| Formula | Space group | Method | Mean phonon frequency (Y) [cm-1] | Mean phonon frequency (Cr) [cm-1] | Mean phonon frequency (O) [cm-1] |
|---|---|---|---|---|---|
| Cr1 O6 Y3 | R$\bar{3}$, #148 | r2SCAN+U | 203 | 304 | 419 |